Calculated properties

[SOGGA] C7 Si4 Zr3 (space group R3m, #160): calculated smallest valence-to-conduction band gap at the same k-point = 0.820 eV
[HSE06 hybrid DFT] CsMg2Cd2As3 (space group Pmmm): calculated smallest valence-to-conduction band gap at the same k-point = 1.316 eV, G_VRH = 17.05 GPa, Young's modulus E in the Hill approximation = 42.62 GPa, energy relative to the P-4m2 phase = -0.09 meV atom⁻¹, Poisson's ratio from the Hill-averaged bulk and shear moduli = 0.250, vL (polycrystal) = 3.286 km/s